Cs3CuHg2Cl9 [P-3m1]
functional: r2SCAN+rVV10
density of states at the Fermi level with spin-orbit coupling: 0.12 per eV per atom

PtRhFeTa [No. 47]
functional: DFT-r2SCAN
density of states at the Fermi level with spin-orbit coupling: 0.31 per eV per atom
cohesive energy including spin-orbit coupling: 6.16 eV atom⁻¹